Task: estimate the PET-MAD-S 1.6 (machine-learned potential) result for Bi3Au3Ba in P63/m.
Answer: atomic volume 28.7 Å^3/atom

Q: What does LDA give for TiWO4 in I-4m2?
A: The density of states within about 0.4 eV of the Fermi energy is 0.330 states/eV per atom.

Task: estimate the PET-MAD-S 1.6 (machine-learned potential) result for a neutral Rh-on-Sc antisite (site 3 of 3) in Sc5Rh4Sn in P4/mmm (40-atom cell, from the pure elements).
Answer: defect formation energy 1.16 eV

Task: estimate the r²SCAN result for Cu substituting for Co in NbRuCo4 in F-43m (1 in 16).
Answer: a-axis lattice constant 6.670 angstrom, average nearest-neighbor distance at the 6-coordinate dopant site 2.382 angstrom and atomic volume change ΔΩ/Ω0 0.279 %

Task: estimate the LDA result for the Al_{Hf}^0 defect in Al2Ni3PdHf2 in P-4m2 (32 atoms per supercell).
Answer: density of states within about 0.4 eV of the Fermi energy 0.601 states/eV per atom

Q: What does GGA-PBEsol give for a (1 0 0)-oriented Ru2Mg2P surface in P4/mbm (6.0 Å slab)?
A: The work function Φ is 3.73 eV.

Q: What does r²SCAN give for Mn4FePtNi4 in P4/m (remark: without LO-TO splitting)?
A: The ω_max(Γ) is 287 cm^-1.

Q: What does r²SCAN give for a neutral As vacancy (site 3 of 3) in Ca2NbNi3As4 in P-4m2 (30-atom cell)?
A: The density of states within about 0.4 eV of the Fermi energy is 0.525 states/eV per atom.

Task: estimate the r2SCAN+SOC result for the Mg_{Pd}^0 defect in Pd2LaMg10 in P-1 (26-atom cell, chemical potentials of the pure elements) (remark: doubtful: it includes the strain energy of another functional's geometry).
Answer: defect formation energy 1.34 eV

Q: What does rMS-RPBEl give for a 2D sheet of Sc2S3 in P-3m1 (number of layers: 3)?
A: The harmonic mean of the directional hole effective masses is 1.156 m₀.

Task: estimate the GGA-PBEsol result for InZnAgPd in F-43m.
Answer: density of states within about 0.2 eV of the Fermi energy 0.280 states/eV per atom, average Fermi velocity 12.44 10⁵ m/s, Hill-averaged shear modulus GH 20.93 GPa, Young's modulus E in the Hill approximation 59.51 GPa, C11 132.2 GPa and C12 123.0 GPa

Task: estimate the HSE result for a (1 1 0)-oriented LaSb surface in P4/mmm (11.7 Å slab).
Answer: theoretical band-gap energy 0.00 eV
In the lab, bulk LaSb (NaCl type, Fm-3m) shows a band gap of 0 eV (a metal, no gap).

Task: estimate the HSE result for a (1 0 0)-oriented RuCoYGe2 surface in I-4m2 (4.0 Å slab) (remark: doubtful).
Answer: largest on-site spin moment 1.837 μB

Q: What does HSE give for Zn substituting for Cu (site 2 of 2) in Cu3SbTe4 in I-42m (1 in 12) (remark: doubtful: it includes the strain energy of another functional's geometry)?
A: The ΔE_sub is -0.41 eV.

Q: What does r2SCAN+SOC give for a neutral He interstitial in La2Pd3Zn4Al in P-4m2 (30-atom cell)?
A: The density of states within about 0.4 eV of the Fermi energy is 0.490 states/eV per atom.

Q: What does MACE-MPA-0 (machine-learned potential) give for GaRhSr2 in R3m?
A: The B0 is 24 GPa.

Q: What does r²SCAN give for Au8In in C2/m?
A: The atomic volume is 17.9 Å^3/atom.

Q: What does r²SCAN give for the I_{Te} defect in ordered Cd0.25Zn0.75S0.5Te0.5 in P-4m2 (on 1 of 8 sublattice sites)?
A: The a-axis lattice constant is 4.156 angstrom, the length of lattice vector c is 11.87 angstrom, the average nearest-neighbor distance at the 4-coordinate dopant site is 2.914 angstrom and the atomic volume change ΔΩ/Ω0 is 1.795 %.

Task: estimate the MS0 result for the (110) surface of Ti2CrAg in P4/mmm (6.4 Å film) (remark: doubtful: it includes the strain energy of another functional's geometry).
Answer: γ_surf 2.18 J m-2

Task: estimate the optB86b-vdW result for a (1 0 1)-oriented ordered PbS0.5Se0.5 surface in I41/amd (10.7 Å slab).
Answer: ionization potential (IP) 4.66 eV

Q: What does PBEsol+DMFT give for the Zr_{Mn} defect in GaMnGe in P4/nmm (12.5% Zr doping)?
A: The long-time d-shell moment in the paramagnet (maximum over sites) is 2.648 μB and the instantaneous d-shell moment (maximum over sites) is 3.056 μB.

Q: What does r²SCAN give for a (11-20)-oriented AlCu2Co surface in R3m (3.9 Å slab)?
A: The net magnetization is 0.44 Bohr magnetons per atom.

Task: estimate the optPBE-vdW result for a neutral Ca-on-Y antisite in CaYIr2Ga in C2 (35-atom cell, from the pure elements) (remark: doubtful: it includes the strain energy of another functional's geometry).
Answer: defect formation energy 0.65 eV

Task: estimate the GGA-PBEsol result for a (1 0 0)-oriented NiHfGe2 surface in P4/nmm (5.7 Å slab).
Answer: γ_surf 1.90 J m-2